Computed values

| Crystal | Space group | Theory | Remark | Result |
|---|---|---|---|---|
| trigonal PtSSe | P-3m1 | DFT (LDA) | doubtful: it relaxed to a cell whose proportions differ from the given one's by over 8% | electronic density of states near the Fermi level (within about 0.2 eV) 0.219 states/eV per atom |
| tetragonal Mg6AlSn | P4/mmm | PET-OMat-S (machine-learned potential) | - | C44 21.63 GPa; VRH Poisson's ratio 0.305; aggregate compressional wave velocity VP 4.876 km/s; polycrystalline shear wave velocity 2.581 km/s; Debye temperature from elastic wave velocities 307.5 K |